Computed values

With DFT-r2SCAN, we obtain for Sc5Sb4Bi in Immm an enthalpy of formation of -1.08 eV/atom.
With DFT-PBEsol, we obtain for Co2NiPtB4 in Cm an enthalpy of formation of -0.24 eV/atom.